Computed values

r2SCAN+rVV10 gives a shorted capacitor of polar (Pca21) Hf0.5Zr0.5O2 (111) between Ru(0001) electrodes (6 cation planes thick, ordered alloy, hcp Ru strained to fit the film, abrupt single-domain model, polarization counted from cubic fluorite, with Sn in place of all the outermost cations at its top interface, polarized away from the top interface, at the interface that the polarization points toward) (remark: not checked against measurements; the film became distorted at an interface) an area-normalised count of contacts from film oxygen to electrode ruthenium of 6.6 per nm², a min. contact length (film O to electrode Ru) of 2.04 Å, an avg. contact length, film O to electrode Ru of 2.08 Å, an area-normalised count of contacts from film zirconium to electrode ruthenium of 17.7 per nm², a min. contact length (film Zr to electrode Ru) of 2.99 Å and an avg. contact length, film Zr to electrode Ru of 3.43 Å.